Simulation summary

| Formula | System | Functional | Remark | Result |
|---|---|---|---|---|
| surface-hydroxylated m-HfO₂(1̄11) (2.3 OH_t and 2.3 OH_br per nm²) | C atom (in CHO2; bonded to H and 2 O) of reacted HCOOH (split into CHO2 (on Hf) and H (on O)), surface coverage 0.76 nm⁻² | r²SCAN ΔSCF on r²SCAN+rVV10 geometries | not checked against measurements; other products may be lower; less sure, as electrons probably drifted into a level that the hole pulls down | core-level C 1s binding-energy shift (relative to C bonded to H and 2 O in gaseous HCOOH) -1.80 eV; final-state (screening) part of the C 1s shift (relative to C bonded to H and 2 O in gaseous HCOOH) -2.17 eV |
| Si₀.₅Ge₀.₅(100)-(2×1) slab whose dimer atoms each carry one H | C atom (in C3H7O2; bonded to 3 H and C) of reacted EtCOOH (turned into C3H7O2 (with H from the slab, on Si)), surface coverage 0.82 nm⁻² | HSE06 ΔSCF on r²SCAN+rVV10 geometries | not checked against measurements; one random arrangement of the alloy; other products may be lower | core-level C 1s binding-energy shift (relative to C bonded to 3 H and C in gaseous EtCOOH) -1.17 eV |
| clean CoSi₂(111) surface with Si–Co–Si trilayer termination | C atom (bonded to 3 H and Si; one of 3 alike) of intact adsorbed SiMe3(OMe), surface coverage 0.91 nm⁻² | r²SCAN ΔSCF on r²SCAN+rVV10 geometries | not checked against measurements; the hole is probably overscreened in this small cell | core-level C 1s binding-energy shift (relative to C bonded to 3 H and Si in gaseous SiMe3(OMe), after adding the adsorbate-free surface's work function) -0.16 eV; final-state (screening) part of the C 1s shift (relative to C bonded to 3 H and Si in gaseous SiMe3(OMe), after adding the adsorbate-free surface's work function) -1.68 eV |
| Ru(0001)-p(2×2)-O (θ = 1/4, hcp sites) | C atom (bonded to 3 H and Ga; C-Ga 1.97 Å; one of 2 alike) of intact adsorbed GaMe3, surface coverage 0.99 nm⁻² | RPBE ΔSCF on r²SCAN+rVV10 geometries | not checked against measurements; at best metastable, as a reacted form is lower | core-level C 1s binding-energy shift (relative to C bonded to 3 H and Ga in gaseous GaMe3, after adding the adsorbate-free surface's work function) -1.59 eV |
| clean AlN(101̄0) surface | C atom (bonded to 3 H and N; one of 4 alike) of intact adsorbed SiMe2(NMe2)2, surface coverage 1.08 nm⁻² | PBEsol ΔSCF on r²SCAN+rVV10 geometries | not checked against measurements; at best metastable, as a reacted form is lower | core-level C 1s binding-energy shift (relative to C bonded to 3 H and N in gaseous SiMe2(NMe2)2) 0.41 eV |
| bare Mo(110) surface | C atom (in CH3OS; bonded to 3 H and S) of reacted MeSO3H (split into CH3OS (on Mo), O (on Mo) and OH (on Mo)), surface coverage 0.89 nm⁻² | r²SCAN ΔSCF on r²SCAN+rVV10 geometries | not checked against measurements; other products may be lower | core-level C 1s binding-energy shift (relative to C bonded to 3 H and S in gaseous MeSO3H, after adding the adsorbate-free surface's work function) -2.50 eV; initial-state part of the C 1s shift (relative to C bonded to 3 H and S in gaseous MeSO3H, after adding the adsorbate-free surface's work function) 0.33 eV; final-state (screening) part of the C 1s shift (relative to C bonded to 3 H and S in gaseous MeSO3H, after adding the adsorbate-free surface's work function) -2.83 eV |
| SiO2 on 4H-SiC(11-20) | C atom (bonded to 4 Si at 1.82 to 1.88 Å; 1.8 Å from the defect's centre; 2.3 Å into the 4H-SiC from the interface) at a Si dangling bond (backed by three C) (charge 0; spin moment 1 μB; 0.8 Å into the 4H-SiC from the interface) in a stack | HSE06 ΔSCF | atoms' shifts narrowly missed their lab check; one small model of the interface; the mean of any spin-split line | core-level C 1s binding-energy shift (relative to the mean line inside the 4H-SiC without the defect) -0.15 eV |
| amorphous Si₃N₄ with NH₂ and NH surface densities of 4.3 and 4.3 nm⁻², respectively | C atom (bonded to 3 H and C; one of 3 alike) of intact adsorbed AlEt3, surface coverage 0.86 nm⁻² | HSE06 ΔSCF on r²SCAN+rVV10 geometries | not checked against measurements; one small patch, and a learned potential made the glass; the surface is metastable, as it has a lower form | core-level C 1s binding-energy shift (relative to C bonded to 3 H and C in gaseous AlEt3) -2.20 eV |